| crystal | space group | system | method | longest distance from Ir to its first shell of neighbours [Å] | mean transverse strain [%] |
|---|---|---|---|---|---|
| Ir2Co5Ni | No. 12 | +1.6% axial strain in the [100] direction | DFT (PBEsol) | 2.554 | -0.373 |